Within rVV10, ordered In0.25Al0.25Ga0.5Te0.25Se0.75 (No. 8) (+0.8% (100) biaxial strain) is found to have a mean atomic volume of 29 Å^3/atom. AlGa3N2As2 (P3m1) was studied in DFT (r2SCAN) (remark: without LO-TO splitting), where its highest-frequency Γ mode without LO–TO splitting equals 637 1/cm. Within DFT (r2SCAN), BaSeBr (No. 71) is found to have a density of 4.426 g cm⁻³, a nearest-neighbor distance averaged over all atoms of 2.993 Å, an a of 4.647 Å, a b of 6.186 Å, a c-axis length of 15.46 Å and a mean bond length between the Br site and its 4 nearest neighbours of 3.299 Å. Within DFT (r2SCAN), ScPtCu (No. 107) is found to have an electronic DOS in a window of about ±0.2 eV centered on the Fermi energy of 0.497 states/eV per atom, an average band velocity magnitude at E_F of 4.585 10⁵ m/s, a direction-averaged Drude plasma frequency of 4.534 eV, a basal-plane Drude plasma energy ħω_p of 4.380 eV, a free-carrier plasma energy in the c direction of 4.826 eV and an orientation-averaged ρλ product of 12.50 10⁻¹⁶ Ω m². V2Cr3 (I4/mmm) (+0.5% biaxial strain in the (110) plane) was studied in MACE-MPA-0 (machine-learned potential) (remark: without LO-TO splitting), where its highest-frequency Γ mode without LO–TO splitting equals 310 1/cm. BaAlZn2Ga2 (P-3m1) was studied in DFT-PBEsol (remark: doubtful), where its electronic DOS in a window of about ±0.2 eV centered on the Fermi energy equals 0.459 states/eV per atom. Within PET-OMat-S+D3(BJ) (machine-learned potential), InSbS3 (Cmc21) (-2.4% uniaxial strain along [010]) (remark: without LO-TO splitting) is found to have a highest-frequency Γ mode without LO–TO splitting of 316 1/cm. Within DFT-PBEsol, KZrAsO5 (No. 15) is found to have a lowest zone-centre optic mode frequency (negative when imaginary) of 69.46 1/cm, an average ε_∞ of 3.667 and a directionally averaged long-wavelength refractive index of 1.915.